First-principles data

HSE06 hybrid DFT predicts that Ga4NbO8 [C2/m] has a calculated smallest direct gap of 1.79 eV.